DFT results

KLi7O4 (space group P-43m) by PBEsol+D3(BJ) (remark: doubtful: it includes the strain energy of another functional's geometry) -> mixing enthalpy with respect to Fm-3m Li2O and Fm-3m K2O 219.8 meV atom⁻¹
K5Li3O4 (space group No. 215) by r2SCAN meta-GGA (remark: doubtful: the cell and its end members may not have kept one structure) -> mixing enthalpy with respect to Fm-3m Li2O and Fm-3m K2O 337.9 meV atom⁻¹